Calculated properties

As₂CsInRb₂ (Ibam) by r2SCAN+rVV10 -> In 5p electron count per atom (filled states) 1.8, As 4s electron count per atom (filled states) 1.7, centre of gravity of the occupied As 4s states with respect to the top of the valence band -9.38 eV, As 4p electron count per atom (filled states) 4.3, centre of gravity of the occupied As 4p states with respect to the top of the valence band -1.09 eV
PbNiPdO4 (Imma) by r2SCAN+U -> Pd 4d electron count per atom (filled states) 8.0, centre of gravity of the occupied Pd 4d states with respect to the top of the valence band -4.33 eV, O 2p electron count per atom (filled states) 4.9, centre of gravity of the occupied O 2p states with respect to the top of the valence band -4.12 eV
Cu₂S₃Te (Cc) by DFT-r2SCAN -> Cu 3d electron count per atom (filled states) 9.7, centre of gravity of the occupied Cu 3d states with respect to the top of the valence band -2.02 eV, Te 5s electron count per atom (filled states) 1.8, centre of gravity of the occupied Te 5s states with respect to the top of the valence band -12.35 eV, Te 5p electron count per atom (filled states) 3.2, S 3p electron count per atom (filled states) 4.7
Ca₂In₄Sn₃ (C2/m) by DFT-r2SCAN -> Sn 5p electron count per atom (filled states) 2.7, DOS-weighted average of E − EF over occupied Sn 5p states -2.44 eV